DFT results

Formula; System; Functional; Remark; Result
melt-quenched amorphous InGaZnO4 (quench rate 270 K/ps); "O atom (bonded to 2 In and 1 Zn; to 2 In and 2 Zn without the defect; 2.93 Å from the defect) at an O vacancy holding one H (charge -1; as H on metal; the missing O was bonded to 2 In and 1 Zn; nearest metals In at 1.9 Å, In at 2.0 Å, In at 2.6 Å, Ga at 3.2 Å and Ga at 3.3 Å)"; HSE06 on r2SCAN geometries; "such values missed their lab check; a learned potential made the glass; metals trap two of the electrons, and in HSE06 such forms are almost never as stable as charge +1; includes a lasting rearrangement of the glass"; ¹⁷O QCC (C_Q) 4.82 MHz
amorphous In-Ga-Zn oxide (In:Ga:Zn = 3:1:1); "O atom (bonded to 1 In, 1 Ga and 2 Zn; 3.67 Å from the defect) at an O vacancy holding one H (charge -1; as H on metal; the missing O was bonded to 2 In and 2 Zn; nearest metals Ga at 1.6 Å, In at 1.6 Å, Zn at 2.1 Å, Ga at 3.2 Å and Zn at 3.4 Å)"; LAK on r2SCAN geometries; "such values missed their lab check; a learned potential made the glass; it may ionize in a larger cell; metals trap two of the electrons, and in HSE06 such forms are almost never as stable as charge +1"; ¹⁷O QCC (C_Q) -2.41 MHz
amorphous In-Ga mixed oxide with a molar In-to-Ga ratio of 1:2; O atom (bonded to 1 In and 2 Ga at 1.82 to 2.04 Å), no defects, quench #2; HSE06 on r2SCAN geometries; "such values missed their lab check; a learned potential made the glass"; ¹⁷O QCC (C_Q) 5.66 MHz
amorphous In-Ga-Zn oxide (In:Ga:Zn = 1:1:4); "O atom (bonded to 4 Zn; 3.25 Å from the defect) at an O vacancy (charge +2; the missing O was bonded to 1 Ga and 3 Zn; nearest metals Zn at 1.8 Å, Zn at 2.3 Å, Zn at 2.3 Å, Ga at 2.3 Å and Ga at 3.2 Å)"; LAK on r2SCAN geometries; "such values missed their lab check; a learned potential made the glass; includes a lasting rearrangement of the glass"; ¹⁷O QCC (C_Q) -1.76 MHz
amorphous In-Ga-Zn-O (In:Ga:Zn = 2:1:1); "O atom (bonded to 3 In; to 4 In without the defect; 2.96 Å from the defect) at interstitial H (charge -1; as H on metal; nearest metals In at 1.7 Å, In at 2.1 Å, Zn at 2.5 Å, In at 3.2 Å and In at 3.4 Å)"; LAK on r2SCAN geometries; "such values missed their lab check; a learned potential made the glass; usually not the lowest form at this charge; includes a lasting rearrangement of the glass"; ¹⁷O QCC (C_Q) 5.53 MHz
amorphous In-Ga-Zn-O (In:Ga:Zn = 4:2:3); "O atom (of a hydroxyl; neighbours Zn at 1.93 Å (which has 4 O), Zn at 2.02 Å (5 O), Zn at 2.38 Å (5 O); H at 0.971 Å; 0.97 Å from the defect) at interstitial H (charge -1; as a hydroxyl; nearest metals Zn at 2.4 Å, Zn at 2.4 Å, Ga at 2.5 Å, Zn at 2.6 Å and Ga at 2.8 Å)"; HSE06 on r2SCAN geometries; "such values missed their lab check; a learned potential made the glass; it may ionize in a larger cell; metals trap two of the electrons, and in HSE06 such forms are almost never as stable as charge +1"; "¹⁷O QCC (C_Q) -5.82 MHz; η (EFG) 0.46"